| compound | space group | functional | remark | formation energy from the elements [eV per atom] |
|---|---|---|---|---|
| CrFe2Pd8 | C2/m | rMS-RPBEl | not the ground state; doubtful: it includes the strain energy of another functional's geometry | -0.13 |
| NaLaTl<sub>2</sub>I<sub>6</sub> | R3 | r2SCAN meta-GGA | - | -1.43 |
| Y<sub>2</sub>ScAu<sub>2</sub> | P4/mbm | r2SCAN meta-GGA | - | -0.76 |
| ScZr<sub>2</sub>Ni<sub>2</sub> | P4/mbm | r2SCAN meta-GGA | - | -0.35 |
| Pt<sub>16</sub>BiSb | C2/m | r2SCAN meta-GGA | - | -0.04 |
| MnFe2CoNi6 | P21/m | DFT (PBEsol) | - | -0.04 |
| Sn<sub>4</sub>Ge<sub>4</sub>SeS<sub>7</sub> | P1 | rev-vdW-DF2 | - | -0.48 |
| LaZnAl | Pnma | HSE06 hybrid DFT | doubtful: it includes the strain energy of another functional's geometry | -0.50 |